According to AM05, Ga₃Ge₂Mg₆Si in C2 (remark: doubtful: it includes the strain energy of another functional's geometry) has a mixing energy relative to Mg₂GaSi and Mg₂GaGe in the Amm2 structure of 0.228 meV per atom.